{"compound": "clean (110) facet of Mo", "system": "reaction CH3S* → CH3* + S* at a full inhibitor layer of methanethiol (bound by MeSH → CH3S* + ½ H2; 7.8 per nm²), A = 1.54 nm² per cell", "method": "rev-vdW-DF2//r2SCAN+rVV10", "remark": "r2SCAN+rVV10 missed its lab check on layers' densities and losses", "activation barrier [eV]": 0.63}
{"compound": "MoC", "space_group": "P-6m2", "system": "Co migration by the interstitial mechanism", "method": "DFT (r2SCAN)", "remark": "not checked against measurements", "migration barrier (within the (001) plane) [eV]": 2.17, "upper bound on the migration barrier (in all three dimensions) [eV]": 4.17, "solution energy at the highest saddle (against bulk Co) [eV]": 7.48}
{"compound": "bare Ru(0001)", "system": "reaction Ru(EtCp)(NC4H4) → Ru(EtCp)* + NC4H4* (Ru(EtCp)(NC4H4) = (ethylcyclopentadienyl)(pyrrolyl)ruthenium), 1.01 nm² cell", "method": "rev-vdW-DF2//r2SCAN+rVV10", "remark": "r2SCAN+rVV10 missed its lab check on barriers; a higher saddle may lie on the way; crowded by its periodic images", "transition-state energy (relative to the separated reactants) [eV]": -3.17}
{"compound": "Al3Sc", "space_group": "Pm-3m", "system": "Na on Sc's site", "method": "DFT (r2SCAN)", "remark": "not checked against measurements", "solution energy (against bulk Na and bulk Sc) [eV]": 2.60}
{"compound": "gaseous InCl2(PH3)⁺", "system": "singlet, cation of: dichloro(phosphine)indium", "method": "ωB97X-D3(BJ)", "zero-point energy [eV]": 0.811, "lowest harmonic wavenumber [cm-1]": 44, "highest harmonic wavenumber [cm-1]": 2563}
{"compound": "hafnium phosphide (Hf₃P₂)", "space_group": "Pnma, No. 62", "system": "structure optimized with r2SCAN, axes chosen so that a > c > b", "method": "r2SCAN + spin-orbit coupling + Boltzmann transport with a constant relaxation time", "remark": "the same calculation in r2SCAN missed its lab check on Hall coefficients for a constant mean free path", "ordinary weak-field Hall coefficient at 295 K (negative if electron-like) (field along a) [×10⁻¹⁰ m³/C]": -14.6, "ordinary weak-field Hall coefficient at 295 K (negative if electron-like) (field along b) [×10⁻¹⁰ m³/C]": -40.6, "ordinary weak-field Hall coefficient at 295 K (negative if electron-like) (field along c) [×10⁻¹⁰ m³/C]": -6.00, "ordinary weak-field Hall coefficient at 295 K (negative if electron-like) (averaged over directions) [×10⁻¹⁰ m³/C]": -20.4}
{"compound": "ordered Hf₀.₅Zr₀.₅O₂", "space_group": "Pc, No. 7", "system": "substitutional Ge impurity at the Hf site (Ge_Hf), polar orthorhombic phase, Hf and Zr in alternate (001) planes, charge -1, spin 1/2, about C1 symmetry, nucleus: O with 1 Ge at 1.86 Å, 1 Hf at 2.14 Å and 1 Zr at 2.20 Å, 1.86 Å from the atom with the most spin", "method": "hybrid DFT (HSE06)", "remark": "this charge is never the stable one", "principal ¹⁷O hyperfine value (smallest in size) [MHz]": -56.1, "principal ¹⁷O hyperfine value (middle in size) [MHz]": -56.3, "principal ¹⁷O hyperfine value (largest in size) [MHz]": -107, "core-polarization part of the isotropic ¹⁷O hyperfine coupling [MHz]": 13.0}
{"compound": "a-GaZnO (Ga:Zn = 1:2)", "system": "Zn atom (neighbours O at 1.93, 1.96, 2.03 and 2.17 Å; nearest metal Zn at 3.02 Å; 4.6 Å from the defect) at an O vacancy (charge +1; the missing O was bonded to 4 Zn; nearest metals Zn at 1.8 Å, Zn at 2.0 Å, Zn at 2.1 Å, Ga at 2.9 Å and Zn at 3.0 Å)", "method": "DFT (r2SCAN)", "remark": "not checked against measurements; a learned potential made the glass; the isotropic part lacks core polarization; this form is never the stable one in HSE06", "isotropic ⁶⁷Zn hyperfine coupling [MHz]": 14.4, "principal ⁶⁷Zn hyperfine value (smallest in size) [MHz]": 13.6, "principal ⁶⁷Zn hyperfine value (middle in size) [MHz]": 14.2, "principal ⁶⁷Zn hyperfine value (largest in size) [MHz]": 15.4}
{"compound": "the reaction Mo(NH3)(CO)5* → Mo(NH3)(CO)4* + CO* on Mo/N-terminated β-Mo2N(001)", "method": "harmonic transition-state theory on r2SCAN+rVV10//rev-vdW-DF2", "remark": "the same calculation in rev-vdW-DF2 missed its lab check on barriers; an earlier saddle may be higher; the saddle is mainly another motion than the bond's breaking", "log10 of the forward rate constant in s⁻¹ (200 °C)": 7.0, "log10 of the forward rate constant in s⁻¹ (300 °C)": 8.0, "log10 of the forward rate constant in s⁻¹ (400 °C)": 8.8, "log10 of the backward rate constant in s⁻¹ (300 °C, per site at unit coverages)": -2.3}
{"compound": "gaseous InMe", "system": "name: methylindium", "method": "binary-encounter-Bethe (BEB) theory on Hartree-Fock orbitals with an ωB97M-V threshold", "remark": "not checked against measurements", "total electron-impact ionization cross section at 8 eV [Å²]": 0.143, "total electron-impact ionization cross section at 10 eV [Å²]": 0.811, "total electron-impact ionization cross section at 12 eV [Å²]": 1.39, "total electron-impact ionization cross section at 15 eV [Å²]": 2.43, "total electron-impact ionization cross section at 20 eV [Å²]": 4.15, "total electron-impact ionization cross section at 30 eV [Å²]": 6.13}
{"compound": "SiO₂/Si₀.₇₅Ge₀.₂₅(001) strained to Si", "system": "Si dangling bond (backed by two Si and one Ge, a centre of the Pb family) near the interface, at a depth of 0.9 Å in the Si₀.₇₅Ge₀.₂₅ from interface 1", "method": "DFT (r2SCAN)", "remark": "one site in one model; the same calculation in HSE06 failed its lab check on Si and SiC", "transition level above valence band of Si0.75Ge0.25 (0/-1) [eV]": 0.33}
{"compound": "sigma-5 (210)[001] symmetric tilt grain boundary in fcc Ir with P impurity", "system": "areal solute density 1/0.83 nm⁻²", "method": "DFT (PBEsol)", "remark": "only its sign in r2SCAN was checked against measurements; the fracture surfaces are metastable", "Rice-Wang change in the work of separation per solute atom (negative if embrittling) (solute at its most stable site on either fracture surface) [eV]": -1.80}